Task: estimate the TASK on r²SCAN+rVV10 geometries result for a shorted capacitor of polar (Pca21) Hf0.5Zr0.5O2 (001) between Ti-ended TiN(111) electrodes (8 cation planes thick, ordered alloy, rock-salt TiN strained to fit the film, abrupt single-domain model, polarization counted from cubic fluorite, with W in place of all the outermost cations and 1 O added for each outermost cation at its top interface, at the top electrode) (remark: the same calculation in r2SCAN+rVV10 missed its lab check; sensitive to spin; includes any change in the interface's bonding).
Answer: electron barrier change ΔΦ$_n$ upon polarization switching (away from the electrode minus toward it) 0.00 eV